When ordered GeSe0.5S0.5 (R3m) is calculated with r²SCAN, averaged at 300 K, over all directions, the direction-averaged hole mass is 0.16 m₀.
We ran r²SCAN, averaged at 300 K, over all directions on SrLu2H4O2 (I4/mmm) and found that its direction-averaged hole mass is 0.43 m₀.
We ran r²SCAN, averaged at 300 K, over all directions on Li5SbO5 (C2/m) and found that its direction-averaged hole mass is 1.85 m₀.
We ran r²SCAN+rVV10, without spin-orbit coupling, averaged at 300 K, over all directions on SrPdO3 (Pnma) and found that its direction-averaged hole mass is 2.94 m₀.
We ran r²SCAN, averaged at 300 K, over all directions on SrAg2GeS4 (I-42m) and found that its direction-averaged hole mass is 0.49 m₀.
When gallium nitride (GaN) (P4/nmm) is calculated with r²SCAN+rVV10, averaged at 300 K, the direction-averaged hole mass is 1.18 m₀. Experimentally, GaN (wurtzite, P63mc) has a hole mass of 0.8 m_e (approximate).
When Na2GeS3 (Cmc21) is calculated with r²SCAN, averaged at 300 K, over all directions, the direction-averaged hole mass is 1.51 m₀.
When AgAlGeO4 (I-4) is calculated with r²SCAN+rVV10, averaged at 300 K, the direction-averaged hole mass is 3.60 m₀.
We ran r²SCAN, without spin-orbit coupling, averaged at 300 K, over all directions on Zn4Ga2As3I5 (Pmm2) and found that its direction-averaged hole mass is 0.25 m₀.
When CsV4S8 (C2) is calculated with r²SCAN, averaged at 300 K, over all directions, the direction-averaged hole mass is 3.05 m₀.
When TlInF6 (R-3) is calculated with r²SCAN, without spin-orbit coupling, averaged at 300 K, the direction-averaged hole mass is 2.61 m₀.
We ran r²SCAN+U, averaged at 300 K on double perovskite lanthanum nickel manganite (P2_1/c) and found that its direction-averaged hole mass is 1.02 m₀.
When Sn2Ge2SeS3 (Pm) is calculated with r²SCAN, averaged at 300 K, over all directions, the direction-averaged hole mass is 0.43 m₀.
We ran r²SCAN+rVV10, averaged at 300 K on LiAgGaAlO4 (Pc) and found that its direction-averaged hole mass is 1.86 m₀.
When AlSiP (P3m1) is calculated with r²SCAN+rVV10, without spin-orbit coupling, averaged at 300 K, over all directions, the direction-averaged hole mass is 0.52 m₀.
We ran r²SCAN+rVV10, without spin-orbit coupling, averaged at 300 K, over all directions on ScGeS3 (P-31m) and found that its direction-averaged hole mass is 1.59 m₀.
We ran r²SCAN, without spin-orbit coupling, averaged at 300 K on pyrochlore lutetium stannate and found that its direction-averaged hole mass is 1.91 m₀.
When HgCdAsBr (P2/m) is calculated with r²SCAN+rVV10, averaged at 300 K, the direction-averaged hole mass is 0.45 m₀.
We ran r²SCAN+rVV10, averaged at 300 K on hafnium trisulfide (HfS3) (P2_1/m) and found that its direction-averaged hole mass is 0.86 m₀.
When GeTe3O8 (Ia-3) is calculated with r²SCAN, averaged at 300 K, over all directions, the direction-averaged hole mass is 6.60 m₀.
When Ra2PbTiO6 (P63/mmc) is calculated with r²SCAN, averaged at 300 K, over all directions, the direction-averaged hole mass is 6.79 m₀.
We ran r²SCAN, averaged at 300 K, over all directions on Li4TeO5 (I4/m) and found that its direction-averaged hole mass is 5.41 m₀.
When Ag2Zn2SiO5 (C2) is calculated with r²SCAN, averaged at 300 K, over all directions, the direction-averaged hole mass is 5.93 m₀.
We ran r²SCAN, averaged at 300 K, over all directions on BaCa2Cd6P6 (P-31m) and found that its direction-averaged hole mass is 0.42 m₀.